{"formula": "tetragonal TiNbPdZn", "sg": "P4mm, No. 99", "case": "(110) slab, 5.9 Å film", "xc": "vdW-DF-cx", "remark": "doubtful: it includes the strain energy of another functional's geometry", "surface energy per unit area [J m-2]": 2.24}
{"formula": "B2 LuCd", "case": "(110) slab, 7.7 Å film", "xc": "rev-vdW-DF2", "remark": "doubtful: it includes the strain energy of another functional's geometry", "surface energy per unit area [J m-2]": 1.18}
{"formula": "SrLaZn2Si2", "sg": "P-3m1", "case": "(11-20) surface, 4.2 Å film", "xc": "PBEsol", "surface energy per unit area [J m-2]": 1.20}
{"formula": "orthorhombic ZrTi2SiO8", "sg": "Cmmm, No. 65", "case": "(100) slab, 9.5 Å film", "xc": "rigid-ion Morse (force field)", "surface energy per unit area [J m-2]": 1.65}
{"formula": "Ti2CrZn", "sg": "P4/mmm", "case": "(110) surface, 8.7 Å film", "xc": "HSE06", "remark": "doubtful: it includes the strain energy of another functional's geometry", "surface energy per unit area [J m-2]": 2.39}
{"formula": "tetragonal Pt4Pd4Zn", "sg": "I4/mmm, No. 139", "case": "(100) slab, 8.2 Å film", "xc": "PET-OMat-S (machine-learned potential)", "surface energy per unit area [J m-2]": 1.80}
{"formula": "orthorhombic Si2CGe", "sg": "Fmm2, No. 42", "case": "(100) slab, 7.0 Å film", "xc": "r2SCAN", "surface energy per unit area [J m-2]": 1.16}
{"formula": "orthorhombic ordered Zr0.75Ti0.25O2", "sg": "Cmmm, No. 65", "case": "(010) slab, 10.2 Å film", "xc": "MACE-MPA-0 (machine-learned potential)", "surface energy per unit area [J m-2]": 0.78}
{"formula": "trigonal Cd3ZnS3Te", "sg": "P3m1, No. 156", "case": "(11-20) slab, 8.3 Å film", "xc": "r2SCAN", "surface energy per unit area [J m-2]": 0.22}
{"formula": "hexagonal Mn2ZnC", "sg": "P63/mmc, No. 194", "case": "(10-10) slab, 12.2 Å film", "xc": "PBEsol", "surface energy per unit area [J m-2]": 2.55}
{"formula": "tetragonal Ti4FeZn", "sg": "P4/mmm, No. 123", "case": "(110) slab, 8.3 Å film", "xc": "SevenNet-l3i5 (machine-learned potential)", "surface energy per unit area [J m-2]": 1.38}
{"formula": "orthorhombic HfSiC2", "sg": "Pmc21, No. 26", "case": "(010) slab, 18.6 Å film", "xc": "PET-OMat-S (machine-learned potential)", "surface energy per unit area [J m-2]": 1.86}
{"formula": "hexagonal RbK2Bi", "sg": "P-6m2, No. 187", "case": "(11-20) slab, 15.4 Å film", "xc": "WC", "remark": "doubtful: it includes the strain energy of another functional's geometry", "surface energy per unit area [J m-2]": 0.31}
{"formula": "orthorhombic La5IrGa2", "sg": "Pbam, No. 55", "case": "(010) slab, 18.1 Å film", "xc": "HSE06", "remark": "doubtful: it includes the strain energy of another functional's geometry", "surface energy per unit area [J m-2]": 0.82}
{"formula": "YNi2Sb2", "sg": "P4/nmm", "case": "(100) surface, 8.7 Å film", "xc": "PBEsol", "surface energy per unit area [J m-2]": 0.89}
{"formula": "tetragonal Zr2Ti2CrN5", "sg": "I4/mmm, No. 139", "case": "(110) slab, 4.4 Å film", "xc": "MACE-MPA-0 (machine-learned potential)", "surface energy per unit area [J m-2]": 1.30}
{"formula": "rhombohedral VZrCN", "sg": "R-3m, No. 166", "case": "(11-20) slab, 6.2 Å film", "xc": "HSE06", "remark": "doubtful: it includes the strain energy of another functional's geometry", "surface energy per unit area [J m-2]": 2.47}
{"formula": "tetragonal ZnIn2SnSb4", "sg": "I-42m, No. 121", "case": "(100) slab, 12.8 Å film", "xc": "PET-MAD-S 1.6 (machine-learned potential)", "surface energy per unit area [J m-2]": 0.74}
{"formula": "rhombohedral RbLi2BiCl6", "sg": "R-3, No. 148", "case": "(11-20) slab, 9.9 Å film", "xc": "HSE06", "remark": "doubtful: it includes the strain energy of another functional's geometry", "surface energy per unit area [J m-2]": 0.16}
{"formula": "monoclinic CsPdTe", "sg": "C2/m, No. 12", "case": "(010) slab, 6.9 Å film", "xc": "LDA", "remark": "doubtful: it includes the strain energy of another functional's geometry", "surface energy per unit area [J m-2]": 0.67}
{"formula": "orthorhombic BeHgS2", "sg": "Pmn21, No. 31", "case": "(010) slab, 22.9 Å film", "xc": "PET-MAD-S 1.6 (machine-learned potential)", "surface energy per unit area [J m-2]": 0.34}
{"formula": "BaCoTaO5", "sg": "C2/c", "case": "(110) surface, 10.6 Å film", "xc": "r2SCAN", "surface energy per unit area [J m-2]": 0.67}
{"formula": "Y2C electride", "sg": "R-3m, No. 166", "case": "(11-20) slab, 10.7 Å film", "xc": "PBEsol", "surface energy per unit area [J m-2]": 1.37}
{"formula": "hexagonal Zr4SnC2Sb", "sg": "P-6m2, No. 187", "case": "(11-20) slab, 8.4 Å film", "xc": "LDA", "remark": "doubtful: it includes the strain energy of another functional's geometry", "surface energy per unit area [J m-2]": 2.06}
{"formula": "triclinic ordered In0.5Al0.5Se", "sg": "P-1, No. 2", "case": "(110) slab, 14.1 Å film", "xc": "vdW-DF3-opt1", "remark": "doubtful: it includes the strain energy of another functional's geometry", "surface energy per unit area [J m-2]": 0.46}
{"formula": "rhombohedral CaYTeSe", "sg": "R3m, No. 160", "case": "(11-20) slab, 6.3 Å film", "xc": "PBEsol", "surface energy per unit area [J m-2]": 0.85}
{"formula": "AgSn2As3", "sg": "Cc", "case": "(010) surface, 19.2 Å film", "xc": "PET-OMat-S (machine-learned potential)", "surface energy per unit area [J m-2]": 0.41}
{"formula": "hexagonal V4GaGeC2", "sg": "P-6m2, No. 187", "case": "(11-20) slab, 4.4 Å film", "xc": "HSE12", "remark": "doubtful: it includes the strain energy of another functional's geometry", "surface energy per unit area [J m-2]": 2.44}
{"formula": "orthorhombic Pd2Bi", "sg": "Cmc21, No. 36", "case": "(010) slab, 18.2 Å film", "xc": "PBEsol", "surface energy per unit area [J m-2]": 0.98}
{"formula": "monoclinic Y2IrGe", "sg": "P21/m, No. 11", "case": "(010) slab, 8.2 Å film", "xc": "r2SCAN", "surface energy per unit area [J m-2]": 1.34}
{"formula": "Y2Pt2In", "sg": "P4/mbm", "case": "(100) surface, 11.5 Å film", "xc": "SCAN+rVV10", "remark": "doubtful: it includes the strain energy of another functional's geometry", "surface energy per unit area [J m-2]": 1.66}
{"formula": "tetragonal YCu2Si2", "sg": "I4/mmm, No. 139", "case": "(100) slab, 5.9 Å film", "xc": "r2SCAN", "surface energy per unit area [J m-2]": 1.78}